1. (110) PtCd4 surface [Im-3m, No. 229]: r²SCAN (remark: on (110), O nearest to Cd, H to Pt) kinetic barrier to dissociative adsorption of H2O gas with the r2SCAN meta-GGA 0.38 eV, r2SCAN activation energy for dissociation of adsorbed H2O 0.71 eV, r2SCAN transition-state energy for H2O dissociation 0.38 eV
2. TaNb2Au [P4/nmm], (001) surface: r²SCAN (remark: on (001), next to Au) kinetic barrier to dissociative adsorption of H2O gas with the r2SCAN meta-GGA 0.92 eV, r2SCAN activation energy for dissociation of adsorbed H2O 1.24 eV, r2SCAN transition-state energy for H2O dissociation 0.92 eV
3. (0001) Mg2Ti3N2 surface [P63/mmc, No. 194]: r²SCAN (remark: on (0001), nearest to Mg) kinetic barrier to dissociative adsorption of H2O gas with the r2SCAN meta-GGA 0.29 eV, r2SCAN activation energy for dissociation of adsorbed H2O 0.67 eV, r2SCAN transition-state energy for H2O dissociation 0.29 eV
4. (0001) Zr3In2N2 surface [R-3m, No. 166]: r²SCAN (remark: on (0001), next to In) kinetic barrier to dissociative adsorption of H2O gas with the r2SCAN meta-GGA 0.74 eV, r2SCAN activation energy for dissociation of adsorbed H2O 1.03 eV, r2SCAN transition-state energy for H2O dissociation 0.74 eV, adsorption energy ΔE_ads of H2O dissociated into neighboring fragments, calculated with r2SCAN -0.13 eV
5. (121) Pd8AuAl surface [P4/m, No. 83]: r²SCAN (remark: on (121), nearest to Al and Pd) kinetic barrier to dissociative adsorption of H2O gas with the r2SCAN meta-GGA 0.01 eV, r2SCAN activation energy for dissociation of adsorbed H2O 0.52 eV, r2SCAN transition-state energy for H2O dissociation 0.01 eV, adsorption energy ΔE_ads of H2O dissociated into neighboring fragments, calculated with r2SCAN -0.84 eV
6. (001) orthorhombic Ni3Sn2 surface: r²SCAN (remark: on (001), nearest to Ni) kinetic barrier to dissociative adsorption of H2O gas with the r2SCAN meta-GGA 0.57 eV, r2SCAN activation energy for dissociation of adsorbed H2O 0.80 eV, r2SCAN transition-state energy for H2O dissociation 0.57 eV
7. La3Ir2Zn [Pnma], (100) surface: r²SCAN (remark: on (100), with the saddle 0.58 eV below the gas) kinetic barrier to dissociative adsorption of H2O gas with the r2SCAN meta-GGA 0.00 eV
8. (0001) In3Zr6N4 surface [P-6m2, No. 187]: r²SCAN (remark: on (0001), next to In) kinetic barrier to dissociative adsorption of H2O gas with the r2SCAN meta-GGA 0.75 eV, r2SCAN activation energy for dissociation of adsorbed H2O 1.04 eV, r2SCAN transition-state energy for H2O dissociation 0.75 eV, adsorption energy ΔE_ads of H2O dissociated into neighboring fragments, calculated with r2SCAN -0.14 eV
9. (001) W7ReSi4 surface [P4/mmm, No. 123]: r²SCAN (remark: on the second side of (001), with the saddle 0.53 eV below the gas) kinetic barrier to dissociative adsorption of H2O gas with the r2SCAN meta-GGA 0.00 eV
10. (02-21) In9Sn7PTe15 surface [R-3m, No. 166]: r²SCAN (remark: on the In4Sn4PTe7 side of (02−21), O next to In, H to P) kinetic barrier to dissociative adsorption of H2O gas with the r2SCAN meta-GGA 0.31 eV, r2SCAN activation energy for dissociation of adsorbed H2O 0.71 eV, r2SCAN transition-state energy for H2O dissociation 0.31 eV, adsorption energy ΔE_ads of H2O dissociated into neighboring fragments, calculated with r2SCAN 0.22 eV
11. (0001) Ta2ZnN surface [P-3m1, No. 164]: r²SCAN (remark: on (0001), nearest to Zn) kinetic barrier to dissociative adsorption of H2O gas with the r2SCAN meta-GGA 0.44 eV, r2SCAN activation energy for dissociation of adsorbed H2O 0.87 eV, r2SCAN transition-state energy for H2O dissociation 0.44 eV
12. (100) pentavanadium octasulfide surface [C2/m, No. 12]: r²SCAN (remark: on the second side of (100), O next to V, H to S) kinetic barrier to dissociative adsorption of H2O gas with the r2SCAN meta-GGA 0.02 eV, r2SCAN activation energy for dissociation of adsorbed H2O 0.99 eV, r2SCAN transition-state energy for H2O dissociation 0.02 eV, adsorption energy ΔE_ads of H2O dissociated into neighboring fragments, calculated with r2SCAN -0.60 eV
13. (10-10) GaHf3N2 surface [P63/mmc, No. 194]: r²SCAN (remark: on (10−10), with the saddle 0.63 eV below the gas) kinetic barrier to dissociative adsorption of H2O gas with the r2SCAN meta-GGA 0.00 eV
14. (001) Ta2RhAu surface [P4/nmm, No. 129]: r²SCAN (remark: on (001), next to Au) kinetic barrier to dissociative adsorption of H2O gas with the r2SCAN meta-GGA 1.24 eV, r2SCAN activation energy for dissociation of adsorbed H2O 1.50 eV, r2SCAN transition-state energy for H2O dissociation 1.24 eV, adsorption energy ΔE_ads of H2O dissociated into neighboring fragments, calculated with r2SCAN 0.62 eV